Calculated properties

Within r2SCAN+rVV10, a C atom (bonded to N and 3 C) of intact adsorbed tBuNH2 on clean NiSi(010) slab (Miller indices referred to the Pnma cell with b shortest) (adsorbate coverage of 0.89 per nm²) (remark: the thin slab distorts; the surface is metastable, as it has a lower form) is found to have a carbon–nitrogen bond length of 1.52 angstrom, a shortest C-C bond distance of 1.52 angstrom, a length of the longest carbon–carbon bond of 1.53 angstrom and a height z (z = 0 at the top heavy atom of the adsorbate-free surface) of 3.0 angstrom.